DFT results

r²SCAN+rVV10 predicts that ZrAt<sub>2</sub>Cl in Cmcm has a reflectance at 450 nm of 27 %, a reflectance at 550 nm of 18 %, a reflectance at 633 nm of 15 % and a reflectance at 650 nm of 15 %.

r2SCAN predicts that Pt<sub>2</sub>As in P6<sub>3</sub>/mmc has a reflectance at 450 nm of 51 %, a reflectance at 550 nm of 60 %, a reflectance at 633 nm of 61 % and a reflectance at 650 nm of 62 %.

r2SCAN gives LaPdPt4 in P-6m2 a reflectance at 450 nm of 58 %, a reflectance at 550 nm of 62 %, a reflectance at 633 nm of 63 % and a reflectance at 650 nm of 63 %.

r2SCAN predicts that Y3Mg2C in Cmmm has a reflectance at 450 nm of 40 %, a reflectance at 550 nm of 49 %, a reflectance at 633 nm of 54 % and a reflectance at 650 nm of 55 %.

r2SCAN predicts that AgPd in I4<sub>1</sub>/amd has a reflectance at 450 nm of 53 %, a reflectance at 550 nm of 59 %, a reflectance at 633 nm of 62 % and a reflectance at 650 nm of 63 %.

r2SCAN gives InRu<sub>4</sub>Zr<sub>3</sub> in R-3m a reflectance at 450 nm of 54 %, a reflectance at 550 nm of 52 %, a reflectance at 633 nm of 48 % and a reflectance at 650 nm of 47 %.

r2SCAN gives LaSiF in Cmcm a reflectance at 450 nm of 30 %, a reflectance at 550 nm of 44 %, a reflectance at 633 nm of 44 % and a reflectance at 650 nm of 43 %.

r2SCAN predicts that BaGeSi in Pmmm has a reflectance at 450 nm of 41 %, a reflectance at 550 nm of 36 %, a reflectance at 633 nm of 34 % and a reflectance at 650 nm of 34 %.

r2SCAN predicts that Cu<sub>2</sub>Pt<sub>5</sub>Pd<sub>4</sub> in C2/m has a reflectance at 450 nm of 66 %, a reflectance at 550 nm of 72 %, a reflectance at 633 nm of 75 % and a reflectance at 650 nm of 76 %.

r2SCAN predicts that Sn<sub>4</sub>Cu<sub>4</sub>Dy<sub>3</sub> in Immm has a reflectance at 450 nm of 49 %, a reflectance at 550 nm of 48 %, a reflectance at 633 nm of 47 % and a reflectance at 650 nm of 49 %.

r2SCAN gives CuRh<sub>5</sub> in P4/mmm a reflectance at 450 nm of 75 %, a reflectance at 550 nm of 79 %, a reflectance at 633 nm of 81 % and a reflectance at 650 nm of 82 %.

r²SCAN+rVV10 gives AlIn<sub>2</sub>Se<sub>4</sub> in I-42m a reflectance at 450 nm of 24 %, a reflectance at 550 nm of 21 %, a reflectance at 633 nm of 19 % and a reflectance at 650 nm of 18 %.